crystal & symmetry & method & shear modulus [GPa] & Young's modulus [GPa] & Poisson ratio & density [g/cm³] & hydrostatic bulk modulus [GPa] & universal anisotropy index & measured \\
\hline
tetragonal TlNi$_2$Se$_2$ (thallium nickel selenide) & No. 139 & r2SCAN & 20.5 & 53.7 & 0.31 & 7.88 & 46.8 & 0.79 & - \\
paratellurite (tellurium dioxide) & - & r2SCAN & 20.4 & 52.2 & 0.28 & 5.86 & 39.9 & 9.3 & shear modulus 20.15 GPa (tetragonal, 298 K, Hill average from single-crystal constants, ultrasonic pulse), Young's modulus 45 GPa, Poisson's ratio 0.33, density 5.9 g/cm³, bulk modulus 45 GPa (paratellurite, 298 K, adiabatic) \\